Computed values

(110)-oriented CaC₂ surface (space group I4/mmm), outermost layer CaC₂, subsurface CaC₂, from the bulk band edges; DFT (r2SCAN); electron affinity 3.53 eV
Sr5W3O14 (space group Cc), (001) surface, ending in Sr over Sr and O, from the bulk band edges; DFT (r2SCAN); electron affinity 1.04 eV
(010)-oriented SbPO₄ surface (space group P2₁/m), outermost layer O, subsurface SbPO₂, from the bulk band edges; hybrid DFT (HSE06); electron affinity 3.36 eV
(010)-oriented MnGeO₄ surface (space group Cmmm), outermost layer O, subsurface MnGeO₂, from the bulk band edges; r2SCAN+U; electron affinity 6.96 eV